DFT results

Formula & Symmetry & Functional & Range-separation parameter μ [Å⁻¹] \\
\hline
orthorhombic Ag$_2$GeTe$_2$S & Cmc2$_1$ & a fit to the RPA's screening (on r2SCAN's bands) & 1.17 \\
pyrochlore Y2Ti2O7 & Fd-3m & a fit to the RPA's screening (on r2SCAN's bands) & 1.43 \\
Ga(NO2)(NO3)4 & I-4 & a fit to the RPA's screening (on r2SCAN's bands) & 1.38 \\
orthorhombic ordered GeTe$_{0.25}$Se$_{0.75}$ & Pmn2$_1$ & a fit to the RPA's screening (on r2SCAN's bands) & 1.22 \\
wurtzite zinc monoxide & P6$_3$mc & a fit to the RPA's screening (on r2SCAN's bands) & 1.39 \\
orthorhombic CdZn$_4$Te$_4$S & Imm2 & a fit to the RPA's screening (on r2SCAN's bands) & 1.18 \\
monoclinic Mg$_2$HgSe$_3$ & Cc & a fit to the RPA's screening (on r2SCAN's bands) & 1.14 \\
cubic Pb$_2$Pa$_2$O$_7$ & Fd$\bar{3}$m & a fit to the RPA's screening (on r2SCAN's bands) & 1.32 \\
Ag3CuS2 & I41/a & a fit to the RPA's screening (on r2SCAN's bands) & 1.32 \\
KZr2(AsO4)3 & R-3c & a fit to the RPA's screening (on r2SCAN's bands) & 1.27 \\
tetragonal In$_2$TeS$_4$ & I4/m & a fit to the RPA's screening (on r2SCAN's bands) & 1.22 \\
ilmenite cadmium metastannate & - & a fit to the RPA's screening (on r2SCAN's bands) & 1.42 \\
chalcopyrite magnesium silicon arsenide & - & a fit to the RPA's screening (on r2SCAN's bands) & 1.16 \\
orthorhombic Ag$_2$SiS$_3$ & Cmc2$_1$ & a fit to the RPA's screening (on r2SCAN's bands) & 1.28 \\
monoclinic LiSb$_3$O$_8$ & P2$_1$/c & a fit to the RPA's screening (on r2SCAN's bands) & 1.42 \\
ZnRh2O4 & Fd-3m & a fit to the RPA's screening (on r2SCAN's bands) & 1.45 \\
cubic MgSc$_2$O$_4$ & Fd$\bar{3}$m & a fit to the RPA's screening (on r2SCAN's bands) & 1.41 \\
Na3GeTe3 & P21/c & a fit to the RPA's screening (on r2SCAN's bands) & 1.06 \\
trigonal BiAlTeO$_6$ & P312 & a fit to the RPA's screening (on r2SCAN's bands) & 1.38 \\
ZnAl2GeN4 & I-42m & a fit to the RPA's screening (on r2SCAN's bands) & 1.42 \\
trigonal Ge$_2$As$_2$Se$_5$ & P$\bar{3}$m1 & a fit to the RPA's screening (on r2SCAN's bands) & 1.23 \\
orthorhombic perovskite praseodymium indate & - & a fit to the RPA's screening (on r2SCAN's bands) & 1.39 \\
C5N4 & R3c & a fit to the RPA's screening (on r2SCAN's bands) & 1.35 \\
trigonal Sc$_2$MoO$_6$ & P321 & a fit to the RPA's screening (on r2SCAN's bands) & 1.41 \\